Q: What does r2SCAN+rVV10 give for the reaction Si-O + H2O → Si-OH + H-O of one molecule with one Si-O bond in amorphous SiOₓ with x = 1.75 (modelled as Si40O70) (at one 1.63 Å bond picked for a low transition state, with the attacked Si bonded to 4 O, and the leaving O to 2 Si at an angle of 137° to the bond) (remark: not checked against measurements; the glass is a bond-switching model)?
A: The pre-reactive complex energy relative to the separated reactants (free molecule and empty glass) is -0.53 eV.

Task: estimate the rev-vdW-DF2 on r2SCAN+rVV10 geometries result for the reaction Si-O + H2O → Si-OH + H-O of one molecule with one Si-O bond in vitreous HfSiO<sub>4</sub> (attack at the Si of one SiO4 unit, 1.62 Å bond taken as typical, leaving O shared by 2 Si with a bridging angle of 140°) (remark: not checked against measurements; a learned potential made the glass; other bonds change too; the search is unsure in glasses with a metal).
Answer: pre-reactive complex energy relative to the separated reactants (free molecule and empty glass) -1.13 eV

Task: estimate the rev-vdW-DF2 on r2SCAN+rVV10 geometries result for the reaction Si-CH3 + H2 → Si-H + CH4 of one molecule with one Si-CH3 bond in p-OSG (SiCOH) with 2 CH3 per 3 Si (cell composition Si<sub>27</sub>C<sub>18</sub>O<sub>45</sub>H<sub>54</sub>) (for one 1.84 Å Si–C bond selected for low transition-state energy, attacked Si coordinated by 3 O and 1 C, leaving C by 3 H and 1 Si, at 110°, 111° and 111° to the breaking bond) (remark: not checked against measurements; the glass is a bond-switching model).
Answer: pre-reactive complex energy relative to the separated reactants (free molecule and empty glass) -0.08 eV

Task: estimate the PBE0-D3(BJ) on r2SCAN+rVV10 geometries result for the reaction C=C + H2O → C(OH)-CH of one molecule with one C=C bond in a-C:H with a hydrogen content of 36 at.% (simulation cell C<sub>96</sub>H<sub>54</sub>) (at one 1.34 Å bond picked as typical, with the attacked C bonded to 1 H and 2 C, and the double bond's other C to 3 C at angles of 117° and 126° to the bond) (remark: not checked against measurements; the glass is a bond-switching model).
Answer: pre-reactive complex energy relative to the separated reactants (free molecule and empty glass) 0.31 eV